crystal & space group & theory & magnetic moment [Bohr magnetons per atom] \\
\hline
Al$_6$MnTa$_6$ & No. 166 & r2SCAN & 0.00 \\